We ran r2SCAN on Ga_Si substitutional impurity at the NiSi2(111)∥Si(111) interface, type-A orientation (1.95 x 10^14 cm^-2) (remark: an idealized interface; this method failed its lab check) and found that its energy relative to the main interface site (in place of Si, in the third atomic layer of NiSi2) is 0.00 eV and its energy relative to the main interface site (in place of Si, in the interior of NiSi2) is -0.45 eV.
We ran r2SCAN on largely disordered Zr3Ru/amorphous HfO2, interfacial oxygen 7 nm⁻² (remark: a learned potential made the glass; this method failed its lab check) and found that its effective work function is 3.487 eV.